crystal, space group, theory, long-wavelength refractive index, ion-clamped dielectric constant, refractive index at 589 nm, long-wavelength birefringence, optical birefringence at 589 nm, reciprocal dispersive power
TlCeGeS₄, "P1̄, No. 2", r2SCAN+rVV10 shifted to the HSE06 gap, 2.27, 5.14, 2.34, 0.065, 0.066, 23